Simulation summary

Task: estimate the hybrid DFT (HSE06) result for tetragonal PtNd$_{2}$O$_{4}$ [I4/mmm, #139] (remark: 4f levels left out).
Answer: computed E$_{g}$^dir 2.39 eV

Q: What does DFT (r2SCAN) give for Ga2Sn2O7 [P21/c]?
A: The optical dielectric constant calculated with r2SCAN is 3.67.

Task: estimate the DFT (r2SCAN) result for orthorhombic CdMg(001) surface [Pmma, #51].
Answer: E$_{surf}$ 0.64 J/m²

Task: estimate the DFT (r2SCAN) result for tetragonal Ni$_{2}$Mn(116) surface [I4$_{1}$/amd, #141] (remark: on (116), C next to Mn, H to Mn and Ni).
Answer: r²SCAN barrier height ΔE‡ for dissociating adsorbed CH$_{4}$ 1.00 eV, r2SCAN CH$_{4}$(g) dissociative chemisorption barrier 0.935 eV and E$_{TS}$(CH$_{4}$ dissociation, r²SCAN) 0.93 eV

Task: estimate the DFT (r2SCAN) result for tetragonal BeCu$_{2}$GeSe$_{4}$ [I$\bar{4}$2m, #121].
Answer: D$_{calc}$ 5.37 g/cc, energy above the convex hull of competing phases 36 meV per atom and E$_{coh}$ per atom 3.63 eV/atom

Q: What does DFT (r2SCAN) give for monoclinic OsNb$_{2}$Ti$_{8}$ [C2/m, #12]?
A: The modulus of rigidity is 46 GPa and the modulus of elasticity in tension is 123 GPa.

Q: What does RPBE give for tetragonal tantalum arsenide(103) surface [I4$_{1}$md, #109]?
A: The DFT-RPBE adsorption energy E$_{ads}$ of O is -0.80 eV, the E$_{ads}$ of CO (RPBE) is -0.93 eV and the energy of adsorption of O minus that of CO using the Hammer–Hansen–Nørskov revised PBE (RPBE) functional is 0.13 eV.

Task: estimate the r2SCAN+rVV10 result for Pt3S4 [R-3m].
Answer: formation energy from the elements -0.38 eV/atom

Q: What does DFT (r2SCAN) give for trigonal SnSb$_{2}$Te$_{3}$ [P3m1, #156] (elements: metals)?
A: The formation energy of the most stable exchange antisite pair is 0.11 eV.

Task: estimate the r2SCAN+rVV10 result for rhombohedral perovskite AlBiO$_{3}$.
Answer: mean atomic volume 11.0 Å³/atom

Task: estimate the r2SCAN+rVV10 result for RbSn3 [P63/mmc].
Answer: formation energy from the elements -0.16 eV/atom

Q: What does DFT (r2SCAN) give for rhombohedral LaKO$_{2}$ [R$\bar{3}$m, #166]?
A: The computed E$_{g}$^dir is 4.24 eV.

Q: What does r2SCAN+U give for orthorhombic MoCa$_{2}$O$_{4}$ [Pbca, #61]?
A: The D$_{calc}$ is 4.31 g/cc and the energy above the convex hull of competing phases is 22 meV per atom.

Task: estimate the DFT (r2SCAN) result for Sc3Ni4Si4 [Immm].
Answer: average energy of a set of vacancies 1.92 eV

Task: estimate the DFT (r2SCAN) result for cubic AgGe$_{63}$ [P$\bar{4}$3m, #215].
Answer: D$_{calc}$ 5.30 g/cc, energy above the convex hull of competing phases 31 meV per atom, E$_{coh}$ per atom 3.83 eV/atom and DOS at E$_{F}$ 0.16 per eV per atom

Task: estimate the r2SCAN+rVV10 result for rhombohedral Ti$_{4}$CN$_{3}$ [R$\bar{3}$m, #166].
Answer: bulk elastic modulus 292 GPa

Task: estimate the DFT (r2SCAN) result for orthorhombic AgMoO$_{6}$As [P2$_{1}$2$_{1}$2$_{1}$, #19].
Answer: total magnetic moment per atom 0.00 μB per atom

Q: What does DFT (r2SCAN) give for Y2Ge [P-62m]?
A: The D$_{calc}$ is 5.36 g/cc, the energy above the convex hull of competing phases is 38 meV per atom, the E$_{coh}$ per atom is 4.83 eV/atom and the DOS at E$_{F}$ is 0.32 per eV per atom.

Q: What does DFT (PBEsol) give for monoclinic Ba$_{7}$CaO$_{16}$ [Cm, #8]?
A: The bulk elastic modulus is 72 GPa.

Q: What does hybrid DFT (HSE06) give for hexagonal BaTiO3 [P63/mmc]?
A: The total magnetic moment per atom is 0.00 μB per atom.

Task: estimate the r2SCAN+D4 result for Sb4SiTe7 [P-3m1].
Answer: computed band-gap energy 0.30 eV

Task: estimate the HSE06 with spin-orbit coupling result for orthorhombic InZnON [Pca2$_{1}$, #29].
Answer: E$_{g}$,dir − E$_{g}$ (HSE06+SOC) 0.00 eV and spin–orbit lowering of the HSE06 gap E$_{g}$ 0.01 eV

Q: What does DFT (r2SCAN) give for orthorhombic CdMg$_{2}$S$_{3}$ [Fdd2, #43]?
A: The total magnetic moment per atom is 0.00 μB per atom.

Task: estimate the hybrid DFT (HSE06) result for rhombohedral WLa$_{6}$O$_{12}$ [R$\bar{3}$, #148].
Answer: computed band-gap energy 4.72 eV